Computed values

KClF₂ (No. 166) by LDA → mean high-frequency relative permittivity 2.112, polarization-averaged long-wavelength refractive index 1.453, birefringence n∥ − n⊥ relative to the optic axis 0.264
GePb₃C₃Sn (No. 160) by OFR2 → formation energy 1.0 eV per atom
GeSbTe₃ (No. 160), -2.4% uniaxial strain along [1-100], other dimensions held by r²SCAN → DOS within ~0.2 eV of EF 0.423 states/eV per atom
Pt5Au (P4/mmm) by TPSS → DOS within ~0.2 eV of EF 1.437 states/eV per atom
HfPt₂Ga (No. 194), +1.5% biaxial strain in the (11-20) plane, other dimensions held by PET-OMAD-S (machine-learned potential) → E_strained − E_unstrained 9.241 meV/atom, average in-plane normal stress (+ tensile, − compressive) 5.673 GPa
Sr₂Fe₂OS₂H₂ (No. 139), on the lattice of Sr2Fe2OS2F2 by r²SCAN → lowest Γ-point phonon frequency excluding acoustic modes (imaginary reported as negative) 63.00 cm⁻¹
AgCuCdSnSeS3 (P1), +1.5% biaxial strain in the (010) plane by r²SCAN (remark: without LO-TO splitting) → highest Γ-point phonon frequency 311 cm⁻¹
TlSbTeO₆ (No. 149) by HSE → calculated minimum direct band gap 3.118 eV
Rb₂FeIr₃As₄ (No. 21) by GGA-PBEsol → volume per atom 22 Å3/atom
CsMg₄SbBi₂ (No. 123) by LDA → compression modulus 25 GPa
Tl₂PBi (No. 122) by MACE-MPA-0 (machine-learned potential) → lowest Γ-point phonon frequency excluding acoustic modes (imaginary reported as negative) 16.80 cm⁻¹
Cd₄SbAsI₂ (No. 82) by PET-MAD-S 1.6 (machine-learned potential) → volume per atom 36 Å3/atom
Ga3B4P7 (I-4m2), at 3 GPa by HSE (remark: without LO-TO splitting) → highest Γ-point phonon frequency 754 cm⁻¹
HfWCu₄ (No. 216), on the lattice of HfWZn4 by r²SCAN → magnetization M 0.5 μB/atom
CuNb₂S₅O (No. 1), +1.5% uniaxial strain along [010] by GGA-PBEsol → lowest Γ-point phonon frequency excluding acoustic modes (imaginary reported as negative) 77.69 cm⁻¹
In₂At₃ (No. 141) by vdW-DF-cx → calculated band gap Eg 0.0 eV
ordered Mo₀.₅W₀.₅GeSi (No. 12) by r²SCAN → resistivity ρ at 300 K 18 μΩ-cm
FeAuF₆ (No. 148), +1.6% biaxial strain in the (10-10) plane, other dimensions held by GGA-PBEsol → lowest Γ-point phonon frequency excluding acoustic modes (imaginary reported as negative) 57.29 cm⁻¹
TiV3C4 (Pmm2) by AM05 → formation energy 0.1 eV per atom
KRbLaYTe4 (P2/m) by SOGGA (remark: without LO-TO splitting) → highest Γ-point phonon frequency 165 cm⁻¹
Cs₄SnPbSb₄ (No. 23) by DSH → calculated band gap Eg 1.2 eV
Ti₆Al₃CN₂ (No. 8) by GGA-PBEsol → DOS within ~0.4 eV of EF 0.457 states/eV per atom, G_VRH 120.3 GPa, aggregate Young's modulus Y (VRH) 287.2 GPa, highest phonon frequency at q = 0 for the cell used in the calculation 694.9 cm⁻¹, ΔH_mix relative to Ti₂AlN (R3m) and Ti₂AlC (R3m) -9.821 meV/atom, Poisson's ratio (Voigt–Reuss–Hill average) 0.194
SnSe2O6 (P21/c), +2.4% biaxial strain in the (100) plane by GGA-PBEsol (remark: without LO-TO splitting) → highest Γ-point phonon frequency 844 cm⁻¹
VMo3Ga2C2 (P3m1) by r²SCAN → volume per atom 13 Å3/atom